DFT results

- β-Si3N4(0001) covered with NH2 (6.0 nm⁻²) and NH (6.0 nm⁻²), band of the antisymmetric N-H stretch of NH2 bonded to Si (one mode per cell) at the reacting site after the step N-H* + MoF6 → N-MoF5* + HF, 1.5 nm² supercell: GGA-PBEsol (remark: the product may have lower forms) mean bond length ⟨r⟩ of the stretching bonds 1.022 Å
- dissociation of adsorbed AlH3 into adsorbed AlH2 and H on the Al/Ni-terminated NiAl(110) surface: optB88-vdW//rev-vdW-DF2 (remark: the same calculation in rev-vdW-DF2 missed its lab check) forward activation barrier from the adsorbed reactant 0.11 eV, transition-state energy referenced to the vapour-phase reactant -1.91 eV
- isolated neutral Cu–Ag atom pair, lowest electronic state found, relative to the separated-atom limit: scalar-relativistic PBE0 (remark: not checked against measurements) pair interaction energy at an interatomic distance of 1.3 Å 37.09 eV, pair interaction energy at an interatomic distance of 1.4 Å 22.97 eV, pair interaction energy at an interatomic distance of 1.5 Å 13.88 eV, pair interaction energy at an interatomic distance of 1.6 Å 8.019 eV, pair interaction energy at an interatomic distance of 1.8 Å 1.831 eV, pair interaction energy at an interatomic distance of 2 Å -0.649 eV
- a free-standing (0001) film of 3 cation layers cut from wurtzite (P63mc) AlN, 2×2 cell, with 3 × (OH⁻ added on the positive face and H⁺ added on the negative face) per 33 Å² cell: one-shot HSE06 on r2SCAN+rVV10 orbitals and geometries (remark: this method missed its lab check; sensitive to the arrangement of H; the k-mesh can miss a band edge) bulk-based ionization potential (IP) of the positive polar face 6.04 eV, ionization energy (IE) from the bulk VBM at the face with negative polarization charge 5.20 eV
- perovskite (SrTiO3)_4 cell with Mg occupying 1 and W occupying 1 of the Ti positions, most stable configuration found, fully relaxed, P-1 symmetry, pseudocubic a ≤ b ≤ c: LDA (remark: the same calculation in PBEsol on the r2SCAN+rVV10 structure missed its lab check) ε∞ along a 5.40, b-axis optical permittivity 5.40, clamped-ion dielectric constant in the c direction 5.35
- reaction of the HF2⁻ ion with Ge(SiH3)2(OH)-H (a cluster model of SiGe) in water that breaks the Ge-H bond, 3 added explicit waters, c(etchant) = 1 mol/L, associative path instead of the lowest path located: PBE0-D3(BJ)/SMD//B3LYP-D4 (remark: this method missed its lab check; rough, as a constrained structure stands in for a saddle; ωB97M-V's barriers for Ge and SiGe are far above those from measured etch rates) ΔG‡ at 25 °C (maximum rise in G from the reactants or any prior minimum) 111.5 kJ mol⁻¹
- pristine (100) facet of Cu, ordered monolayer of the phosphonic acid C18H39O3P (R-PO(OH)2 → RPO3H* + ½ H2, R = octadecyl), molecular coverage 5.26 nm⁻², 2 per periodic cell: rev-vdW-DF2 (remark: not checked against measurements) work function of the bare surface 4.82 eV
- TiSi2 in Fddd, Cl(i), lattice parameters ordered a < b < c: r²SCAN (remark: a host atom left its site as it relaxed) Ω_rel (supercell size: 192 sites) 24.1 Å^3, separation between the defect atom and its nearest Ti neighbour 2.29 Å, Bader net charge of the chlorine atom forming the defect -0.92 e
- the reaction SiH3Cl* → SiH2Cl* + H* on Si-terminated TiSi(210) (axes b < c < a): r2SCAN+rVV10//rev-vdW-DF2 (remark: not checked against measurements) reaction energy at infinite separation of the adsorbed species 0.03 eV
- pristine surface of amorphous InGaZnO4, Si atom (bonded to 3 H and N, and to O of the surface) of intact adsorbed SiH3(NMe2), surface concentration Γ = 0.86 nm⁻²: r2SCAN on r2SCAN+rVV10 geometries (remark: one small patch, and a learned potential made the glass; at best metastable, as a reacted form is lower) Si Bader charge (ground state) 2.83 e, atoms-in-molecules (AIM) charge on Si with the core vacancy present and its charge counted 2.15 e, increase in the adsorbate's Bader electron population with the core hole (an overestimate of the charge transfer) 0.38
- wurtzite ZnO with La on 8.33% of the cation sites and compensating vacancies on 4.17% of the cation sites, stress-free, one quasi-random Zn42La4O48 cell: r²SCAN (remark: not checked against measurements) open-circuit longitudinal sound velocity along the c axis 6.06 km/s
- the reaction PFO* → PF* + O* on Ir(111): optB88-vdW//rev-vdW-DF2 (remark: the same calculation in rev-vdW-DF2 missed its lab check) forward activation barrier from the adsorbed reactant 1.62 eV
- interstitial N2 molecule in amorphous In-Ga-Zn oxide (In:Ga:Zn = 4:2:3), at a void-edge site hosting molecular N2 at q = 0, neither N coordinated to a metal, EF = EC, N2 gas reference: HISS (remark: a learned potential made the glass; not checked against measurements; without dispersion; one site in one model) formation energy in charge state 0 1.21 eV
- free-standing Hf0.5Zr0.5O2 slab (parent phase: monoclinic P21/c, orientation: (110), cation layers: 8), clean (1×2) slab, Hf planes alternating with Zr planes: r2SCAN+rVV10 (remark: this method missed its lab check) interlayer relaxation between cation layers 7 and 8 relative to the bulk (numbered from the surface with the higher vacuum level) -16.2 %
- reaction of adsorbed Al(N(CH3)2)2 with adsorbed ScI3 to give adsorbed Al(N(CH3)2)2I and ScI2 on the Al/Sc-terminated (111) surface of Al3Sc: RPBE//rev-vdW-DF2 (remark: this method puts whole depositions too far uphill) reaction energy at infinite separation of the adsorbed species 1.04 eV
- direct conversion of solid AlCl3 into AlCl3 vapor, layered C2/m structure, 2 f.u. per primitive cell: rev-vdW-DF2 (remark: this method missed its lab check on differences between like compounds; probably too high, as the crystal has no thermal expansion or disorder) molar sublimation entropy Δ_subS_m(298 K, 1 bar) 203 J/(mol K)